Simulation summary

According to r2SCAN+SOC, Bi substituting for Sn (site 1 of 3) in CdSn5Te6 (C2/m) (1 in 15) (remark: doubtful: it includes the strain energy of another functional's geometry) has an energy of substitution of 0.41 eV.

At the GAM level, Ta substituting for Ti in Ti2Ni2Ag (P4/mbm) (1 in 12) shows an energy of substitution of 0.65 eV.

At the PBEsol level, iodine-site tellurium (TeI) (3-fold site) in SrI2 (Pbca) (1 in 16) shows an energy of substitution of 2.35 eV.

According to r²SCAN, gold-site copper (CuAu) in HfAuN (R-3m) (1 in 8) has an energy of substitution of 1.18 eV.

According to MACE-MPA-0 (machine-learned potential), carbon-site nitrogen (NC) (next to 3 Si and 1 Ti) in NbTi2Si2C5 (P3m1) (1 in 15) has an energy of substitution of -1.84 eV.

According to optB88-vdW, selenium-site antimony (SbSe) (site 4 of 4) in TiSnPt2Se8 (P-1) (1 in 16) has an energy of substitution of 1.23 eV.

According to PBEsol, gallium-site titanium (TiGa) in LiZn2GaSe4 (I-42m) (1 in 4) has an energy of substitution of -0.11 eV.

According to r2SCAN+SOC, Ga substituting for Pt in A15 Mo3Pt (Pm-3n) (1 in 8) has an energy of substitution of -0.34 eV.

At the MS-PBEl level, Zn substituting for In (site 2 of 3) in In3Ga5N8 (Cm) (1 in 6) (remark: doubtful: it includes the strain energy of another functional's geometry) shows an energy of substitution of 1.13 eV.

According to r²SCAN, palladium-site gallium (GaPd) in PdNb2S4Se2 (C2/m) (1 in 5) (remark: doubtful: it includes the strain energy of another functional's geometry) has an energy of substitution of 0.46 eV.

At the HSE06 level, gallium-site silicon (SiGa) (next to 6 Ga, 3 Rh, 4 Ru and 1 Sc) in ScRu2RhGa4 (R-3m) (1 in 16) (remark: doubtful: it includes the strain energy of another functional's geometry) shows an energy of substitution of -0.15 eV.

At the MS-PBEl level, Sn substituting for In in Ni9InSb2 (P4/mmm) (1 in 4) (remark: doubtful: it includes the strain energy of another functional's geometry) shows an energy of substitution of -0.47 eV.

At the PBEsol level, oxygen-site selenium (SeO) (site 1 of 2) in MgY2HfO6 (R3) (1 in 24) (remark: doubtful: two programs disagree under PBEsol) shows an energy of substitution of 5.32 eV.

According to HSE06, selenium-site phosphorus (PSe) (site 3 of 4) in a sheet of PtSSe (1 in 12) (remark: doubtful: it includes the strain energy of another functional's geometry) has an energy of substitution of 1.29 eV.

According to r²SCAN, Ta substituting for Sc (next to 2 Hf, 9 Sc and 1 Zr) in Sc8Hf2Zr (P-1) (1 in 24) has an energy of substitution of 0.48 eV.

At the PBEsol level, Sr substituting for Ca (4-fold site) in Ca5Sn3H (Fmmm) (1 in 20) shows an energy of substitution of 0.25 eV.